Simulation summary

[DFT (PBEsol)] Cs4CdAsP (R3m), (11-20) surface, 9.3-Å-thick slab: γ_surf = 0.23 J/m^2
[DFT (PBE)] CrGeTe2 (P-3m1), (10-10) surface, 3.6-Å-thick slab: γ_surf = 0.39 J/m^2
[DFT (LDA)] Ag3O4 (silver(II,III) oxide) (P2_1/c), (010) surface, 13.8-Å-thick slab (remark: doubtful: it includes the strain energy of another functional's geometry): γ_surf = 1.29 J/m^2
[PET-OMat-S (machine-learned potential)] HfNbCN (P4/mmm), (110) surface, 6.7-Å-thick slab: γ_surf = 1.23 J/m^2
[SevenNet-0 (machine-learned potential)] TiMoCo2Si2 (Pmn21), (100) surface, 5.4 Å film: γ_surf = 2.23 J/m^2
[DFT (PBEsol)] Rh-Pt compound RhPt (P4/mmm), (110) surface, 7.7-Å-thick slab: γ_surf = 2.45 J/m^2
[DFT (LDA)] AlN (aluminum nitride), (10-10) surface, 5.4-Å-thick slab (remark: doubtful: it includes the strain energy of another functional's geometry): γ_surf = 2.46 J/m^2
[DFT (r2SCAN)] L12 LuGa3, (111) surface, 4.8-Å-thick slab: γ_surf = 1.04 J/m^2
[SevenNet-0+D3(BJ) (machine-learned potential)] ordered Cs0.5Rb0.5GaS2 (C2), (100) surface, 14.1-Å-thick slab: γ_surf = 0.28 J/m^2
[DFT (LDA)] Ti-Mo compound TiMo (Cmmm), (010) surface, 4.6-Å-thick slab: γ_surf = 2.68 J/m^2
[PBEsol+U] Sr2TiSnO6 (I4/m), (100) surface, 11.2 Å film (remark: doubtful: it includes the strain energy of another functional's geometry): γ_surf = 1.31 J/m^2
[DFT (r2SCAN)] SnS2 (tin disulfide) (I-42d), (110) surface, 9.7-Å-thick slab: γ_surf = 0.60 J/m^2